At the DFT (r2SCAN) level, O trapped at a vacancy of W in WN (space group Pm3̄m) (3-fold W-coordinated O, matrix N moved away from the lattice positions) shows a shortest oxygen-tungsten distance of 2.03 Å, a d(O–V_N) with the vacancy at the nearest ideal N site of 0.07 Å and a separation between the oxygen atom and the closest vacant tungsten lattice site of 2.1 Å.